Within GGA-PBEsol, cubic Hf-V compound HfV3 in Fm-3m is found to have a lowest Γ-point phonon frequency excluding acoustic modes (imaginary reported as negative) of 115.9 cm-1.
Within Tersoff (force field), SC16 GaAs (+1% uniaxial deformation along [001]) is found to have a lowest Γ-point phonon frequency excluding acoustic modes (imaginary reported as negative) of 73.47 cm-1.
eta-AuSn4 in Ccce ((010) biaxial strain, ε = +0.8%) was studied in r2SCAN meta-GGA, where its lowest Γ-point phonon frequency excluding acoustic modes (imaginary reported as negative) equals 30.04 cm-1.
tetragonal ordered Hf0.5Zr0.5TaGe in I4mm (-1% uniaxial deformation along [110]) was studied in GGA-PBEsol, where its lowest Γ-point phonon frequency excluding acoustic modes (imaginary reported as negative) equals 99.66 cm-1.
hexagonal tungsten molybdenum tantalum carbide (WMoTaC3) in P-6 (lattice parameters set to WMoCrC3 values) was studied in GGA-PBEsol, where its lowest Γ-point phonon frequency excluding acoustic modes (imaginary reported as negative) equals 189.1 cm-1.
Nb3Rh in Pm-3n (+1% uniaxial strain along [110]) was studied in HSE06 hybrid DFT, where its lowest Γ-point phonon frequency excluding acoustic modes (imaginary reported as negative) equals 109.6 cm-1.
tetragonal Ca-Sc-Pt compound CaSc2Pt3 in P4/mmm was studied in PET-OMat-S (machine-learned potential), where its lowest Γ-point phonon frequency excluding acoustic modes (imaginary reported as negative) equals 51.27 cm-1.
monoclinic Ag3NbS2Te2 in C2 was studied in GGA-PBEsol, where its lowest Γ-point phonon frequency excluding acoustic modes (imaginary reported as negative) equals 28.61 cm-1.
Within GGA-PBEsol, tetragonal yttrium ruthenium copper carbide (YRu2Cu2C) in P4/mmm is found to have a lowest Γ-point phonon frequency excluding acoustic modes (imaginary reported as negative) of 78.27 cm-1.
Within PET-OMAD-S (machine-learned potential), tetragonal Nb-Rh-Zn compound NbRh2Zn in I4/mmm is found to have a lowest Γ-point phonon frequency excluding acoustic modes (imaginary reported as negative) of 153.1 cm-1.
rhombohedral BaCa2SeO6 in R-3 ((0001) biaxial strain, ε = -1%) was studied in PBE0, where its lowest Γ-point phonon frequency excluding acoustic modes (imaginary reported as negative) equals 94.38 cm-1.
Within GGA-PBEsol, tetragonal Ti-Ir compound Ti5Ir in P4/mmm is found to have a lowest Γ-point phonon frequency excluding acoustic modes (imaginary reported as negative) of 105.6 cm-1.
Within GGA-PBEsol, orthorhombic Ti-W-Al compound Ti2WAl3 in Cmmm is found to have a lowest Γ-point phonon frequency excluding acoustic modes (imaginary reported as negative) of 174.5 cm-1, a λ of 0.425 and an electron MFP at room temperature of 5.624 nm.
monoclinic MgHfSiO5 in Cc (lattice parameters set to MgTiSiO5 values) was studied in GGA-PBEsol, where its lowest Γ-point phonon frequency excluding acoustic modes (imaginary reported as negative) equals -37.80 cm-1, its direction-averaged optical dielectric constant equals 3.490 and its direction-averaged n(0) equals 1.868.
monoclinic Sc4AsSb2Bi in P2/m was studied in HSE06 hybrid DFT, where its lowest Γ-point phonon frequency excluding acoustic modes (imaginary reported as negative) equals 69.92 cm-1.
Within r2SCAN meta-GGA, NaMoIn2F6 in Fm-3m is found to have a lowest Γ-point phonon frequency excluding acoustic modes (imaginary reported as negative) of -59.20 cm-1.
Within GGA-PBEsol, rhombohedral Sc2AsO in R-3m is found to have a lowest Γ-point phonon frequency excluding acoustic modes (imaginary reported as negative) of 177.8 cm-1, an ab-plane electron-phonon resistivity at room temperature of 63.66 μΩ·cm, a ρ_c (phonon-limited, 300 K) of 70.20 μΩ·cm, a λ of 0.835 and an electron MFP at room temperature of 2.395 nm.
Within WC, trigonal Pd-Au-Sn compound Pd2AuSn2 in P-3m1 is found to have a lowest Γ-point phonon frequency excluding acoustic modes (imaginary reported as negative) of 68.42 cm-1.
Within PET-OMat-S (machine-learned potential), Sc4BiSb3Se4 in I4mm is found to have a lowest Γ-point phonon frequency excluding acoustic modes (imaginary reported as negative) of 38.66 cm-1.
Within GGA-PBEsol, HfS2 in P21/c is found to have a lowest Γ-point phonon frequency excluding acoustic modes (imaginary reported as negative) of 73.29 cm-1.
Ga2Al4PNAs4 in Cm (+1.5% shear strain between [001] and [010]) was studied in PET-MAD-S 1.6 (machine-learned potential), where its lowest Γ-point phonon frequency excluding acoustic modes (imaginary reported as negative) equals 82.61 cm-1.
triclinic ordered SrSi1.5Ge0.5O5 in P-1 (lattice parameters set to Ca2Si3GeO10 values) was studied in GGA-PBEsol, where its lowest Γ-point phonon frequency excluding acoustic modes (imaginary reported as negative) equals 67.47 cm-1, its direction-averaged optical dielectric constant equals 3.474 and its direction-averaged n(0) equals 1.864.
Within r2SCAN meta-GGA, Rb4RuO4 in C2/m is found to have a lowest Γ-point phonon frequency excluding acoustic modes (imaginary reported as negative) of 74.20 cm-1.
orthorhombic Ca4OS3 in Pmn21 (applied [100]–[010] shear of +3.6%) was studied in GGA-PBEsol, where its lowest Γ-point phonon frequency excluding acoustic modes (imaginary reported as negative) equals 41.64 cm-1.